Tl3SeF(010) in P21/m, monoclinic, 6.3 Å thick film; HSE06; electron affinity χ 2.95 eV
Rb4IrO4(100) in I4/m, tetragonal, 4.1 Å thick film; r²SCAN+D3(BJ)-ATM (remark: not the ground state); electron affinity χ 1.14 eV
HfPtS4 in C2/m, monoclinic, sheet, 1-layer; r²SCAN+D3(BJ); electron affinity χ 4.84 eV
RbNbCl6(11-20) in R-3, rhombohedral, 9.4 Å thick film; LDA; electron affinity χ 5.33 eV
ordered Sn0.5Ge0.5SSe in P21/m, monoclinic, sheet, 2-layer stack; HSE06; electron affinity χ 5.24 eV
MgB2C2(001) in Pnnm, orthorhombic, 8.3 Å thick film; r²SCAN+D3(BJ); electron affinity χ 3.61 eV
HfSeH2 in R-3m, rhombohedral, sheet, 3-layer stack; rVV10; electron affinity χ 4.84 eV
InGa3Al2N6(100) in C2, monoclinic, 4.8 Å thick film; PBEsol; electron affinity χ 4.38 eV
MgCdZnTe3(010) in Imm2, orthorhombic, 8.9 Å thick film; LDA; electron affinity χ 3.75 eV
ordered In0.5Al0.5P0.5As0.5(010) in Cm, monoclinic, 10.2 Å thick film; PBEsol; electron affinity χ 4.40 eV
ordered LaAs0.5Sb0.5(110) in P4/mmm, tetragonal, 9.4 Å thick film; TASK; electron affinity χ 3.10 eV
4H-Ge in P63/mmc, (10-11) surface, 4.2 Å film, hydrogen-capped; HSE06; electron affinity χ 2.85 eV
Ag2GeS2Se(100) in Cmc21, orthorhombic, 17.7 Å thick film; HSE06; electron affinity χ 4.28 eV
ZrS2 in Fd-3m, (001) surface, 7.7 Å film; HSE06; electron affinity χ 4.91 eV
InAl2Sb3 in Cc, (010) surface, 6.7 Å film; PBEsol; electron affinity χ 4.73 eV
ZrPbO4(110) in I41/a, tetragonal, 3.7 Å thick film; SOGGA; electron affinity χ 5.41 eV
MgSb2F8 in C2/m, monoclinic, sheet, 1-layer; PBEsol+D3(BJ); electron affinity χ 1.34 eV
Sn2WMo2S10 in Cm, monoclinic, sheet, 2-layer stack; LDA; electron affinity χ 5.59 eV
Cu2GeSe3 in Cmc21, (010) surface, 10.1 Å film; PBEsol; electron affinity χ 4.71 eV
MgZn2S2Se(100) in Imm2, orthorhombic, 7.8 Å thick film; PBEsol; electron affinity χ 3.59 eV
KLiRhF6(11-20) in P312, trigonal, 10.5 Å thick film; r²SCAN+D3(BJ); electron affinity χ 7.00 eV
LiCrSe2(11-20) in R-3m, rhombohedral, 14.6 Å thick film; r²SCAN; electron affinity χ 4.77 eV
Rb4Hg2O in C2/m, (010) surface, 8.5 Å film; HSE06 (remark: doubtful: the cells may differ in a second way, such as a distortion that only some of them made, so their differences needn't come from the stated change); electron affinity χ 1.69 eV
Sn2PtS4Se2, neutral sulfur-site vacancy (VS) (site 2 of 4) in a sheet, 27 atoms/cell; HSE12 (remark: doubtful); electron affinity χ 4.46 eV